First-principles data

crystal & symmetry & functional & lowest optical phonon at the zone centre (negative if imaginary) [cm⁻¹] \\
\hline
K$_{2}$CdSiSe$_{4}$ & I$\bar{4}$2m, no. 121 & PET-OMAD-S (machine-learned potential) & 33.47 \\